formula, symmetry, case, functional, remark, result, experiment
Ni₃Sc₂Si, P6₃/mmc, -, PET-OMat-S (machine-learned potential), -, elastic constant C44 56.64 GPa; Poisson's ratio (Hill average) 0.264; longitudinal speed of sound in a polycrystal 6.448 km/s; transverse speed of sound in a polycrystal 3.649 km/s; elastic Debye temperature 503.5 K, -
Ru2BiO6, P-31m, "neutral O vacancy, 27-atom cell", HSE06, -, density of states within about 0.4 eV of the Fermi level 0.368 states/eV per atom, -
Zn3InAlSe6, R3, -, r2SCAN, -, lattice constant a 6.940 Å; lattice constant c 19.62 Å, -
V₅TaC₆, C2/m, -, r2SCAN, -, lattice constant a 5.158 Å; lattice constant b 8.936 Å; lattice constant c 5.151 Å, -
(001)-oriented MoCsO₃ surface, P2₁/m, film 14.2 angstroms in thickness, PBEsol, -, electron affinity 2.1 eV, -
Ni4Au2Si7, C2/m, "(001) surface, 14.9 Å film", r2SCAN+SOC, -, density of states within about 0.2 eV of the Fermi level 0.351 states/eV per atom, -
ordered Cd₀.₈Zn₀.₂S, I-4, "As substitutional on S (next to 4 Cd), site fraction 1/15", WC, "doubtful: the moment doesn't fit the electron count, so bands are partly filled on this k-mesh", net spin moment of the cell 0.855 μB; largest spin moment on one atom 0.160 μB, -
PtBa₆As₂, P-1, "Co substitutional on Pt, site fraction 1/4", HSE06, -, substitution energy 4.1 eV, -
(100)-oriented NiCs₂Cl₅ surface, I4mm, film 7.2 angstroms in thickness, PBEsol, -, electron affinity 5.4 eV, -
SnTa₂HfSe₈, P2/m, "neutral Ta interstitial, supercell size: 36 atoms, reference: pure elements", r2SCAN, doubtful: it includes the strain energy of another functional's geometry, formation energy 0.1 eV, -
Zr₄N₃, P-1, "Mo substitutional on Zr (5-fold site), site fraction 1/16", r2SCAN+SOC, -, density of states within about 0.4 eV of the Fermi level 0.408 states/eV per atom, -
(010)-oriented α-ruthenium tetraphosphide surface, P2₁/c, film 11.6 angstroms in thickness, HSE06, -, calculated smallest direct gap 1.089 eV, "bulk RuP4 (r, CdP4 type, P21/c): band gap 0.38 eV (powder, 300 to 500 K, thermal gap, twice the resistivity activation energy, resistivity vs temperature)"
GaZn₂Pt₃Zr₃, Amm2, -, PBEsol, -, density of states within about 0.4 eV of the Fermi level 0.555 states/eV per atom, -
(100)-oriented CuLaO₃ surface, Pbcm, film 8.0 angstroms in thickness, vdW-DF-C09, -, calculated smallest direct gap 0.691 eV, -
YHf2Zr3N6, P-1, "neutral Zr-on-Hf antisite, 36-atom cell, from the pure elements", MACE-MPA-0 (machine-learned potential), -, formation energy 0.2 eV, -
Y₃GeTe₂, Immm, "neutral Y monovacancy (site 1 of 2), supercell of 30 atoms", r2SCAN, -, mean outward shift of the defect site's first shell of neighbours 0.060 Å; largest shift of a host atom 0.193 Å, -